DFT results

crystal & symmetry & case & method & remark & binding energy E$_b$ (positive values indicate an attractive interaction) [eV] \\
\hline
Mo & Im$\bar{3}$m, no. 229 & substitutional-interstitial Si-O pair (Si on the Mo site), 108-site cell, 1.73 Å separation, no common host neighbours, O with 5 Mo neighbours & RPBE on rescaled r2SCAN geometries & not checked against measurements; the interaction reaches far, so further shells and periodic images may matter & 0.791 \\